Computed values

When Mo(110) surface under thermal ALD of Mo with MoCl$_{4}$ and 1,3-cyclohexadiene supplied in turn (doses: 10 Pa for 2 s then 100 Pa for 10 s, with 5 s purges, chd: 1,3-cyclohexadiene) is calculated with a mean-field microkinetic model on optB88-vdW//rev-vdW-DF2 (worse than guessing on published processes) (remark: this model missed its lab check; no growth of Mo; that may be false, as this functional puts deposition too far uphill), the net Mo GPC at 200 °C is 0.00 atoms/nm² and the net Mo GPC at 300 °C is 0.00 atoms/nm². We ran DFT-r2SCAN on slip by 1/2[1-10] on the (111) plane in TiAl (No. 123) (3% compressive strain normal to the plane, including the work done against the constant normal stress) (remark: not checked against measurements; a lower, probably false magnetic state was set aside) and found that its γ$_{usf}$, relaxed parallel as well as perpendicular to the slip plane is 612 mJ/m² and its fractional slip displacement at the energy maximum, with lateral as well as normal relaxation is 0.3. We ran optB88-vdW//rev-vdW-DF2 on the reaction AlH(CH3)2F* + RuF4* → Al(CH3)2F* + RuHF4* on Al-terminated RuAl(100) (remark: the same calculation in rev-vdW-DF2 missed its lab check; the barrier may be too low, as DFT didn't follow the whole path; a much lower path may exist) and found that its transition-state energy relative to the separately adsorbed reactants is 1.35 eV. We ran ωB97X-D3(BJ) on gaseous Rh(acac)(C4H6)⁺ (doublet, cation of: (acetylacetonato)(butadiene)rhodium) and found that its zero-point vibrational energy is 5.544 eV. When H migration toward the interior of Al$_{3}$Sc at its Al/Sc-terminated (111) facet (weakest-bound of 9 H adatoms per supercell (10.3 atoms/nm²), from its preferred subsurface site in the top 2.15 Å to its preferred site 2.15 to 4.3 Å below the surface, others still adsorbed) is calculated with rev-vdW-DF2 (remark: not checked against measurements), the overall electronic energy barrier (w/o ZPVE) is 0.55 eV, the zero-point energy (ZPE) contribution to the activation barrier is -0.06 eV and the frequency prefactor evaluated at 300 °C is 1.1e+13 s⁻¹. When the etch step *WCl3 + *Cl → WCl4(g) (the W is an adatom, and takes Cl from the terrace) on W(110) with a terrace Cl coverage of 3.5 nm⁻² (lateral cell area of 1.13 nm²) is calculated with rev-vdW-DF2//r2SCAN+rVV10 (remark: not checked against measurements; a higher saddle may lie on the way; a structure isn't fully relaxed), the backward barrier from the adsorbed product state is 0.11 eV. When a supported Mn_6 cluster on bare m-HfO$_{2}$(-111) (lowest-energy geometry found, no chemical reaction with the support) is calculated with DFT-PBEsol (remark: the same calculation in r2SCAN+rVV10 missed its lab check; the program warned about an electronic state; a cluster changed between flat and heaped in this method; the flat form isn't level), the E$_{b}$ = (E$_{slab}$ + n E$_{atom}$ − E$_{cluster}$/slab)/n is 2.77 eV, the ΔE of fission into supported clusters of size 4 and 2 is 3.02 eV and the ΔE of fission into supported clusters of size 3 and 3 is 3.47 eV. We ran rev-vdW-DF2 on the band of the N-H stretch of NH bonded to Hf and Si (one mode per cell) at the reacting site after the step N-H* + Hf(NEtMe)4 → N-Hf(NEtMe)3* + HNEtMe on (101)-oriented alpha-cristobalite SiO$_{2}$ with 4.9 surface NH$_{2}$ sites per nm² (lateral cell size 1.6 nm²) (remark: such values missed their lab check in r2SCAN+rVV10; one of several forms of this termination; the product may have lower forms) and found that its vibrational frequency in the harmonic approximation is 3366 cm⁻¹.